Calculated properties

| Formula | Case | Theory | Remark | Result |
|---|---|---|---|---|
| oxidation of the Si–Ge bond in the SiGe cluster model SiH2(GeH3)-GeH3 by Cl2 in aqueous solution | 3 further explicit waters, etchant at 1 mol/L, one-step oxidation | PBE0-D3(BJ)/SMD//B3LYP-D4 | this method missed its lab check; ωB97M-V's barriers for Ge and SiGe are far above those from measured etch rates | ΔG‡(25 °C, largest rise from reactants or any earlier minimum) 77.9 kJ mol⁻¹; common logarithm of the transition-state theory (TST) rate per bond per second in 1 molar etchant at 25 °C -0.9 |
| the aqueous oxidation of the Si-H bond of SiH(GeH3)(OH)-H (a cluster model of SiGe) by peracetic acid | 3 further explicit waters, etchant at 1 mol/L, an alternative to the lowest path found, one-step oxidation | PBE0-D3(BJ)/SMD//B3LYP-D4 | this method missed its lab check | ΔG‡(25 °C, largest rise from reactants or any earlier minimum) 102.7 kJ mol⁻¹ |
| the aqueous cleavage of the Si-N bond of SiF2-NH in the ring SiF2NH(SiH2NH) (a cluster model of silicon nitride) by HF with H3O⁺ | 3 further explicit waters, etchant at 1 mol/L, its parts already together, associative path | ωB97M-V/SMD//B3LYP-D4 | this method missed its lab check; rough, as its top isn't a saddle; ωB97M-V's Si-N barriers are far below those from measured etch rates | ΔG‡(25 °C, largest rise from reactants or any earlier minimum) 27.2 kJ mol⁻¹; log10 of the reaction rate per bond in 1/s from the Eyring equation at 25 °C with the preassociated etchant complex at 1 M 8.0 |
| oxidation by aqueous H2O2 of the Si–Si bond in silicon modeled as a SiH2(SiH3)–SiH3 cluster | 1 further explicit water, etchant at 1 mol/L, an alternative to the lowest path found, one-step oxidation | ωB97M-V/SMD//B3LYP-D4 | this method missed its lab check | ΔG‡(25 °C, largest rise from reactants or any earlier minimum) 142.4 kJ mol⁻¹ |
| the aqueous oxidation of the Si-Ge bond of SiH(OH)2-GeH3 (a cluster model of SiGe) by H2O2 | 3 further explicit waters, etchant at 1 mol/L, an alternative to the lowest path found, multistep oxidation | ωB97M-V/SMD//B3LYP-D4 | this method missed its lab check; ωB97M-V's barriers for Ge and SiGe are far above those from measured etch rates | ΔG‡(25 °C, largest rise from reactants or any earlier minimum) 100.9 kJ mol⁻¹ |
| the aqueous cleavage of the Ge-Ge bond of Ge(GeH3)2(OH)-GeH3 (a cluster model of germanium) by NH2O⁻ | 3 further explicit waters, etchant at 1 mol/L, an alternative to the lowest path found, associative path | ωB97M-V/SMD//B3LYP-D4 | this method missed its lab check; ωB97M-V's barriers for Ge and SiGe are far above those from measured etch rates | ΔG‡(25 °C, largest rise from reactants or any earlier minimum) 83.3 kJ mol⁻¹ |
| aqueous Si–Si hydrolysis of the silicon model cluster Si(SiH3)(OH)2–SiH3 | 6 further explicit waters, in pure water, associative path | ωB97M-V/C-PCM//B3LYP-D4 | this method missed its lab check | ΔG‡(25 °C, largest rise from reactants or any earlier minimum) 86.6 kJ mol⁻¹; log10 of the per-bond transition state theory rate in s⁻¹ at 25 °C in pure H2O -2.4 |
| the aqueous cleavage of the Ge-Ge bond of GeH2(GeH3)-GeH3 (a cluster model of germanium) by water | 6 further explicit waters, in pure water, direct path with no adduct | PBE0-D3(BJ)/SMD//B3LYP-D4 | this method missed its lab check; rough, as its top isn't a saddle; ωB97M-V's barriers for Ge and SiGe are far above those from measured etch rates | ΔG‡(25 °C, largest rise from reactants or any earlier minimum) 161.5 kJ mol⁻¹; log10 of the per-bond transition state theory rate in s⁻¹ at 25 °C in pure H2O -15.5 |
| Ta–O bond cleavage in TaO(OH)2-OTaO(OH)2 (a cluster model of Ta2O5) by HF2⁻ in aqueous solution | 4 further explicit waters, etchant at 1 mol/L, a path on which the metal first binds the new group | ωB97M-V/C-PCM//B3LYP-D4 | this method missed its lab check; the metal has fewer neighbors than in many solids, so may react far more easily than its film; the metal may hold too few waters; ωB97M-V's barriers on metals are below measured ones; forms with a further bridge, which can be much lower, were left out | ΔG‡(25 °C, largest rise from reactants or any earlier minimum) 70.6 kJ mol⁻¹; common logarithm of the transition-state theory (TST) rate per bond per second in 1 molar etchant at 25 °C 0.4 |
| the aqueous cleavage of the Si-C bond of Si(OH)F2-CH3 (a cluster model of a low-k organosilicate) by H3PO4 | 3 further explicit waters, etchant at 1 mol/L, associative path | PBE0-D3(BJ)/SMD//B3LYP-D4 | this method missed its lab check | ΔG‡(25 °C, largest rise from reactants or any earlier minimum) 159.8 kJ mol⁻¹; common logarithm of the transition-state theory (TST) rate per bond per second in 1 molar etchant at 25 °C -15.2 |
| Si–H bond-breaking reaction of SiH(SiH3)F–H, a cluster model for Si, with F⁻(aq) | 3 further explicit waters, etchant at 1 mol/L, associative path | ωB97M-V/C-PCM//B3LYP-D4 | this method missed its lab check | ΔG‡(25 °C, largest rise from reactants or any earlier minimum) 93.1 kJ mol⁻¹; common logarithm of the transition-state theory (TST) rate per bond per second in 1 molar etchant at 25 °C -3.5 |
| acid hydrolysis of the Si–C bond in the low-k organosilicate cluster model Si(OH)3-CH3 by aqueous H3O⁺ | 2 further explicit waters, etchant at 1 mol/L, dissociative path | ωB97M-V/C-PCM//B3LYP-D4 | this method missed its lab check; probably too high, as the hydronium must stay beside the bond | ΔG‡(25 °C, largest rise from reactants or any earlier minimum) 158.8 kJ mol⁻¹; common logarithm of the transition-state theory (TST) rate per bond per second in 1 molar etchant at 25 °C -15.0 |